ZnAs$_{2}$N$_{4}$ in Fd$\bar{3}$m, #227, temperature: 300, bands: hse06, carriers: electrons, doping: 19
functional: perturbation theory (r²SCAN)
electronic permittivity, as AMSET was given it: 6.7

KTaN2 in R-3m
functional: r²SCAN+rVV10
net moment: 0.00 μB per atom